formula, space group, functional, remark, calculated electronic band gap [eV], lab value
YRuGa4, Pmma, DFT-r2SCAN, -, 0.00, -
Na₄PmTb₃S₈, "R3̄m, No. 166", DFT-HSE06, 4f levels left out, 3.14, -
Y₃InO, "P1, No. 1", r2SCAN+rVV10, -, 0.00, -
TaW2Mo, Immm, DFT-r2SCAN, -, 0.00, -
CrSeS, P63mc, DFT-HSE06, -, 0.60, -
BaBr2·2H2O, C2/c, GW (G₀W₀@r2SCAN), -, 7.22, -
MnSn(PO₄)₂, "P2₁/m, No. 11", DFT-HSE06, -, 3.03, -
SrCu₃O₄, "Cmmm, No. 65", DFT-HSE06, -, 2.79, -
SmH₂I, "R3̄m, No. 166", r2SCAN+rVV10, 4f levels left out, 1.92, -
SrGaAsO, "P6₃mc, No. 186", DFT-HSE06, -, 2.15, -
CsHgF₄, "C2/c, No. 15", DFT-HSE06, -, 2.34, -
V₃Ga (vanadium-gallium), "P4/mmm, No. 123", DFT-r2SCAN, -, 0.00, "V3Ga (phase not stated): band gap 0 eV (a metal, no gap)"